DFT results

Ba2AlS4 in P-1, (100) surface, ending in S over AlS, from the bulk band edges by HSE → electron affinity (EA) 2.67 eV
C-type Dy2O3, Si at the Dy position, Wyckoff position 24d at (0.28, 0, 0.25) by r2SCAN with HSE06 band edges → N_unpaired (excluding 4f, q = +1) 0.00, N_unpaired (excluding 4f, q = 0) 1
TiNbSbO6 in P-1, (010) surface, ending in O over O and O, from the bulk band edges by HSE → valence band maximum below the vacuum level 7.77 eV
GaAlO₃ in R-3c, no. 167, random substitutional alloy by r²SCAN → average Ga–O nearest-neighbor distance 1.99 Å, average Al–O nearest-neighbor distance 1.93 Å
Ba2Si3O8 in P21, Al on Si's site, site 2a at 0.47 0.53 0.81 by r2SCAN with HSE06 band edges → acceptor level (0/-) above Ev 1.23 eV, acceptor level (0/-) below Ec 5.06 eV
ordered Sr₀.₂₅Ca₀.₇₅Te in Cmmm, no. 65, point defect N(Te), site 4i at 0 0.25 0 by r2SCAN+rVV10 with HSE06 band edges → donor level (+/0) above Ev 0.30 eV, donor level (+/0) below Ec 2.02 eV, acceptor level (0/-) above Ev 0.46 eV, acceptor level (0/-) below Ec 1.85 eV
C in Fd-3m, no. 227, B(C)–Ge(C) center by r²SCAN → pair binding energy (B(C)′ + Ge(C)× → (B(C)-Ge(C))′, > 0 is attractive) -0.94 eV
ordered Mg₀.₇₅Hg₀.₂₅O in Cmmm, no. 65, point defect Mgᵢ by HSE (remark: further charges may be stable) → double donor level (2+/+) above Ev 2.11 eV, double donor level (2+/+) below Ec 0.04 eV, donor level (+/0) above Ev 2.15 eV, donor level (+/0) below Ec 0.00 eV
diamond cubic Si in Fd-3m, no. 227, S(Si)–Oᵢ center by r²SCAN → pair binding energy (S(Si)•• + Oᵢ× → (S(Si)-Oᵢ)••, > 0 is attractive) 0.43 eV, pair binding energy (S(Si)• + Oᵢ× → (S(Si)-Oᵢ)•, > 0 is attractive) 0.46 eV, pair binding energy (S(Si)× + Oᵢ× → (S(Si)-Oᵢ)×, > 0 is attractive) 0.41 eV
Al₄TiO₈ (001) surface in C2/m, no. 12, O-terminated, with Al beneath by r²SCAN → Δz of surface O (positive away from the slab center) -0.10 Å
Cs₂TeI₆ in Fm-3m, no. 225, point defect Sn(Te), in equilibrium with the phases into which the crystal would decompose by r2SCAN+rVV10 with HSE06 band edges (remark: further charges may be stable) → midgap formation energy -0.02 eV
BiVO4 in Pbcn, Pb on Bi's site by r2SCAN with HSE06 band edges → full width at half maximum of the emission band at 300 K for electron capture at charge 0 0.51 eV